First-principles data

Calculations on PbZn11S12 (C2) with r2SCAN+rVV10 yield an elongation of the Wulff shape of 1.02.

With r2SCAN+rVV10, we obtain for NaHf<sub>8</sub>Cu<sub>4</sub>Si<sub>8</sub>As<sub>4</sub>Te<sub>2</sub>Se<sub>2</sub>Cl (I4/mmm, no. 139) an elongation of the Wulff shape of 1, a flatness of the Wulff construction of 6.4, a percentage of total facet area from the dominant form in the equilibrium morphology of 77 %, a Wulff-averaged surface energy of 0.54 J m⁻² and a formation energy at a particle size of 5 nm of -0.702 eV/atom.

With r²SCAN, we obtain for WTa₄Sc₇NaC₉F₆ (P1) an elongation of the Wulff shape of 1.01, a flatness of the Wulff construction of 3.95, a percentage of total facet area from the dominant form in the equilibrium morphology of 62 %, a Wulff-averaged surface energy of 0.70 J m⁻², a formation energy at a particle size of 5 nm of -1.680 eV/atom and a Wulff shape sphericity Ψ of 0.64.

With r²SCAN, we obtain for rhombohedral perovskite LaNiO<sub>3</sub> an elongation of the Wulff shape of 1, a flatness of the Wulff construction of 1, a percentage of total facet area from the dominant form in the equilibrium morphology of 45 %, a Wulff-averaged surface energy of 1.32 J m⁻², a formation energy at a particle size of 5 nm of -2.369 eV/atom and a Wulff shape sphericity Ψ of 0.93.

With r2SCAN+rVV10, we obtain for CaY<sub>2</sub>O<sub>2</sub> (I4/mmm, no. 139) an elongation of the Wulff shape of 1, a flatness of the Wulff construction of 1.22, a Wulff-averaged surface energy of 0.80 J m⁻² and a formation energy at a particle size of 5 nm of -2.360 eV/atom.

Calculations on HgSnSe (Cmme, no. 67) with r2SCAN+rVV10 (remark: with most of the surface rearranged) yield an elongation of the Wulff shape of 1, a flatness of the Wulff construction of 1.07, a percentage of total facet area from the dominant form in the equilibrium morphology of 24 %, a Wulff-averaged surface energy of 0.39 J m⁻², a formation energy at a particle size of 5 nm of -0.196 eV/atom and a Wulff shape sphericity Ψ of 0.96.

Calculations on AgSbSe (Pnma, no. 62) with r2SCAN+rVV10 yield an elongation of the Wulff shape of 1.15, a flatness of the Wulff construction of 1.05, a percentage of total facet area from the dominant form in the equilibrium morphology of 26 %, a Wulff-averaged surface energy of 0.42 J m⁻², a formation energy at a particle size of 5 nm of 0.007 eV/atom and a Wulff shape sphericity Ψ of 0.94.

Calculations on Na<sub>2</sub>ThOs<sub>4</sub>Si<sub>2</sub>P<sub>2</sub> (P4/nmm, no. 129) with r²SCAN yield an elongation of the Wulff shape of 1, a flatness of the Wulff construction of 4.75, a percentage of total facet area from the dominant form in the equilibrium morphology of 71 %, a Wulff-averaged surface energy of 0.72 J m⁻², a formation energy at a particle size of 5 nm of -0.448 eV/atom and a Wulff shape sphericity Ψ of 0.63.

With r²SCAN, we obtain for CsRbLa<sub>2</sub>Th<sub>2</sub>Ti<sub>2</sub>O<sub>12</sub> (P4mm, no. 99) an elongation of the Wulff shape of 1 and a percentage of total facet area from the dominant form in the equilibrium morphology of 79 %.

With r²SCAN, we obtain for Sr5Nb4O15 (P-3c1) an elongation of the Wulff shape of 1, a flatness of the Wulff construction of 1.33, a percentage of total facet area from the dominant form in the equilibrium morphology of 33 %, a Wulff-averaged surface energy of 1.00 J m⁻² and a formation energy at a particle size of 5 nm of -3.108 eV/atom.

Calculations on MoP (molybdenum phosphide) (P-6m2, no. 187) with r²SCAN yield an elongation of the Wulff shape of 1.01, a flatness of the Wulff construction of 1, a Wulff-averaged surface energy of 2.19 J m⁻², a formation energy at a particle size of 5 nm of -0.459 eV/atom and a Wulff shape sphericity Ψ of 0.95.

With r2SCAN+rVV10, we obtain for CsNa<sub>3</sub>In<sub>4</sub>Te<sub>8</sub> (Cc, no. 9) an elongation of the Wulff shape of 1.03.